DFT results

| crystal | symmetry | system | functional | remark | electron effective mass [electron masses] |
|---|---|---|---|---|---|
| Li₃GaN₂ | Ia3̄, no. 206 | under biaxial strain of -3% in the (110) plane | WC | - | 0.37 |
| TiS₃ | P2₁/m, no. 11 | +1.8% shear deformation between [100] and [010] | rev-vdW-DF2 | doubtful: the gap is so narrow that the bands may be inverted | 0.86 |
| chloranil (C₆Cl₄O₂) | - | (001) biaxial strain, ε∥ = +1.5%, ε⊥ = 0 | HSE06+D3 | doubtful | 4.89 |
| Cd₃Pb₂Se₃TeS | Cm, no. 8 | - | BEEF-vdW | - | 0.40 |
| Rb₂CaCl₂I₂ | I4/mmm, no. 139 | - | r2SCAN | - | 0.35 |
| Pb₂P₂O₇ | C2/m, no. 12 | - | mBJ | - | 0.75 |
| Na₂AuGaF₆ | C2/m, no. 12 | - | HSE06 | - | 0.80 |
| ordered Al₁.₅Ga₀.₅Se₃ | Cm, no. 8 | - | LDA | doubtful | 0.26 |